Simulation summary

Task: estimate the RPBE on rescaled rev-vdW-DF2 geometries result for substitutional Ge at a top-layer Si site of the Si-terminated NiSi2(111) surface (remark: the same calculation in rev-vdW-DF2 missed its lab check on pure metals).
Answer: substitution energy of Ge for Si relative to bulk Ge and bulk Si -0.13 eV and E_seg (vs. equivalent site 4.6 Å deep, negative when this site is preferred) -0.58 eV

Q: What does RPBE on rescaled rev-vdW-DF2 geometries give for Br in place of one Mo atom 2.4 Å below the Si-terminated Mo3Si(110) surface (remark: the same calculation in rev-vdW-DF2 missed its lab check on pure metals; metastable, as a structure with a displaced host atom lies over 1 eV lower)?
A: The E_f(Br_Mo) vs. HBr(g) − 0.5 H2(g) and solid Mo is 5.33 eV and the E_seg (vs. equivalent site 4.1 Å deep, negative when this site is preferred) is 0.12 eV.

Q: What does rev-vdW-DF2 give for a single Pt_Al defect in the first atomic layer of CoAl(110) (Al/Co termination) (remark: this method missed its lab check on pure metals)?
A: The substitution energy of Pt for Al relative to bulk Pt and bulk Al is 1.15 eV.

Task: estimate the BEEF-vdW on rescaled rev-vdW-DF2 geometries result for Ta substituting for one Rh atom 2.2 Å beneath the stepped Rh(211) surface (remark: the same calculation in rev-vdW-DF2 missed its lab check on pure metals).
Answer: substitution energy of Ta for Rh relative to bulk Ta and bulk Rh -2.35 eV and E_seg (vs. equivalent site 4.5 Å deep, negative when this site is preferred) -0.47 eV

Task: estimate the RPBE on rescaled rev-vdW-DF2 geometries result for Mo in place of one Ti atom 4.0 Å below the Al-terminated Al3Ti(110) surface (remark: the same calculation in rev-vdW-DF2 missed its lab check on pure metals).
Answer: substitution energy of Mo for Ti relative to bulk Mo and bulk Ti 0.13 eV

Task: estimate the BEEF-vdW on rescaled rev-vdW-DF2 geometries result for Mo_Cu in Cu(111) (site depth 2.1 Å) (remark: the same calculation in rev-vdW-DF2 missed its lab check on pure metals).
Answer: substitution energy of Mo for Cu relative to bulk Mo and bulk Cu 1.96 eV and E_seg (vs. equivalent site 4.1 Å deep, negative when this site is preferred) 0.10 eV

Q: What does rev-vdW-DF2 give for O substituting for one Ni atom at a depth of 0.3 Å in Ni/Si-terminated NiSi(111) (O relaxes to an off-site position, axes chosen so that b < a < c) (remark: this method missed its lab check on pure metals)?
A: The ΔE_subst with H2O(g) → O + H2(g) as the O source and ferromagnetic Ni(s) as the Ni sink is 0.29 eV.

Task: estimate the r2SCAN+rVV10 on rescaled rev-vdW-DF2 geometries result for the Ru_Pt defect 4.0 Å beneath the Si-terminated (011) surface of PtSi (b < a < c setting) (remark: the same calculation in rev-vdW-DF2 missed its lab check on pure metals).
Answer: substitution energy of Ru for Pt relative to bulk Ru and bulk Pt -0.23 eV